DFT results

hydroxylated monoclinic HfO2(-111), with 2.3 terminal OH and 2.3 bridging OH per nm², surface Hf atom (bonded to 6 O, and to F of the adsorbate; 1.6 Å below the adsorbate-free surface's top heavy atom; one of 2 alike) beside intact adsorbed BF3, coverage 0.76 per nm² | PBEsol ΔSCF on r2SCAN+rVV10 geometries (remark: its lab check passed, but had no case like this; its calibration, in a metal, may not carry over; less sure for a transition metal in a compound) | Hf 4f7/2 XPS binding energy referred to the vacuum level of the surface before adsorption and calibrated to a single measured peak 21.36 eV
SiO2 (amorphous, Si-CH3 coverage 4.1 nm⁻²), Hf atom (bonded to 4 F, and to 2 O of the surface) of intact adsorbed HfF4, at a coverage of 0.69/nm² | r2SCAN ΔSCF on r2SCAN+rVV10 geometries (remark: its lab check passed, but had no case like this; one small patch, and a learned potential made the glass; its calibration, in a metal, may not carry over; less sure for a transition metal in a compound) | Hf 4f7/2 XPS binding energy referred to the vacuum level of the surface before adsorption and calibrated to a single measured peak 22.37 eV